First-principles data

We ran TASK on H interstitial near the Si$_{4}$O$_{5}$N$_{2}$–Si(001) interface (0.0 Å into the amorphous Si4O5N2 from interface 1, bonded to 1 Si at charge +1, bonded to 1 Si at charge -1) (remark: one site in one model; shallow levels aren't counted; includes a wider rearrangement of the stack; its rebonding leaves an atom further out short of a bond) and found that its stable charge state at the Si VBM is 1 e and its charge state of lowest formation energy at the Si conduction band minimum is -1 e.
We ran HSE06 on interstitial H near the interfaces of the Hf$_{0.5}$Zr$_{0.5}$O$_{2}$/SiO$_{2}$/Si(001) structure (1.3 Å into the amorphous SiO2 from interface 1, the upper (001) face of Si against SiO2, bonded to 1 Si at charge +1, bonded to 1 Si at charge -1) (remark: one site in one model; shallow levels aren't counted; its rebonding leaves an atom further out short of a bond; its depth differs with its charge) and found that its stable charge state at the Si VBM is 1 e and its charge state of lowest formation energy at the Si conduction band minimum is -1 e.
We ran TASK on a Si vacancy near the interface of Si2N2O on Si(001) (3.5 Å into the Si from interface 1) (remark: one site in one model; shallow levels aren't counted; a nearby site is lower; a lower state of another sort isn't counted; a broken-symmetry spin state) and found that its stable charge state at the Si VBM is 0.00 e and its charge state of lowest formation energy at the Si conduction band minimum is -2 e.
We ran TASK on Fe_i near the SiO$_{2}$/Si(001) interface in model 2 (1.5 Å into the Si from interface 1, bonded to 4 O at charge +2, bonded to 6 Si at charge -2) (remark: one site in one model; shallow levels aren't counted; includes a wider rearrangement of the stack; the defect moves or rebonds away from this site; a charge may be bound only by the small cell; its depth differs with its charge) and found that its stable charge state at the Si VBM is 2 e and its charge state of lowest formation energy at the Si conduction band minimum is 0.00 e.